Formula  Symmetry  System  Functional  Remark  Result
Mg4TeSe3  R3m, No. 160  -  r2SCAN+SOC  -  intrinsic Seebeck coefficient at 900 K with DOS scattering -1020 μV/K
HgPdIr2O6  Cmmm, No. 65  -  r2SCAN  -  EFG V_zz (Hg) 12.8 ×10²¹ V/m²; η_Q(Hg) 0.55; size of the Hg NMR quadrupolar coupling C_Q 120 MHz; highest Hg NQR frequency 62.9 MHz; EFG V_zz (Ir) 10.7 ×10²¹ V/m²; η_Q(Ir) 0.45
Cu2AuSbS4  I-42m, No. 121  -  HSE06+SOC  -  undoped electrical conductivity over relaxation time at 300 K 0.0024 ×10¹⁸ per Ω m s; undoped electrical conductivity over relaxation time at 600 K 0.15 ×10¹⁸ per Ω m s; undoped electrical conductivity over relaxation time at 900 K 0.74 ×10¹⁸ per Ω m s
P21/c Bi2O3(010) on P63/mmc MoSe2(0001)  -  -  r2SCAN+rVV10 with HSE06 band edges  this method missed its lab check  conduction band offset of Bi2O3 with respect to MoSe2 1.07 eV
YMn2Si2  I4/mmm, No. 139  -  r2SCAN+SOC  -  Mn orbital magnetic moment (spin quantization axis along c) 0.020 μB; Mn orbital moment for magnetization along the a axis 0.021 μB
C24H12B2N4S4  P-1, No. 2  -  r2SCAN+rVV10 shifted to the HSE06 gap  -  optical absorption coefficient for vertical transitions at a wavelength of 589 nm 25 per μm; theoretical maximum power conversion efficiency of a 0.5 μm thick solar cell from direct absorption 27.2 %
zeta-niobium pentoxide  -  substitutional Ti on the Nb site (Ti_{Nb})  r2SCAN with HSE06 band edges  -  charge-state transition level (3+/2+) referenced to the VBM 0.92 eV
CaFeSn(PO4)3  R3c, No. 161  at 300 K  r2SCAN+U  -  percentage share of four-phonon interactions in the scattering of heat-conducting phonons 13; wave-like tunneling share of κ_L in percent 31
AgFeBr4  P-42c, No. 112  -  r2SCAN+SOC  -  Fe orbital magnetic moment (spin quantization axis along c) 0.067 μB; Br orbital magnetic moment (spin quantization axis along c) 0.013 μB; Fe orbital moment for magnetization along the a axis 0.065 μB; Br orbital moment for magnetization along the a axis 0.013 μB
Mg3ZnAl  C2/m, No. 12  -  r2SCAN  -  elastic stiffness C44 6.3 GPa; elastic stiffness C35 1.2 GPa
La2Pt3AuSi4  P-4m2, No. 115  -  r2SCAN  -  size of the Au NMR quadrupolar coupling C_Q 123 MHz; highest Au NQR frequency 61.6 MHz
Ag2In2Se3S  C2, No. 5  -  r2SCAN+rVV10 and r2SCAN  -  h⁺ polaron eff. mass 0.39 m_0